DFT results

crystal & symmetry & functional & bulk modulus [GPa] \\
\hline
CuMn$_2$Hf & #123 & PET-OMat-S (machine-learned potential) & 104 \\
GaAgY & #12 & SevenNet-0 (machine-learned potential) & 71 \\
Ag$_2$CoY$_3$ & #123 & PBEsol & 80 \\
ZnCo$_3$Ti$_2$ & #166 & r²SCAN & 201 \\